crystal  space group  case  functional  valence band maximum below the vacuum level [eV]
SrAu2SiSe4  I222  (100) surface, 9.8 Å film  DFT-PBEsol  4.99
As4Ga4InSb(100) surface  Imm2, No. 44  8.3 Å thin film  N12  4.46